Computed values

When a 2D sheet of Ge4STeSe2 is calculated with revTPSS (remark: doubtful: it includes the strain energy of another functional's geometry), the mixing enthalpy ΔH_mix with respect to Ge4SSe3 and Ge4STe3 in the same 2D structure is 11.11 meV/atom.